When the reaction OH* + EtOH → OEt* + H2O (surface group's replacement) on hydroxylated monoclinic HfO2(-111), with 2.3 terminal OH and 2.3 bridging OH per nm² (1.31 nm² cell) is calculated with r2SCAN+rVV10 (remark: the saddle covers only part of the step; charges from the smooth valence density), the q_Bader(reacting Hf) at the TS is 2.67 e and the q_Bader(reacting H) at the TS is 0.69 e.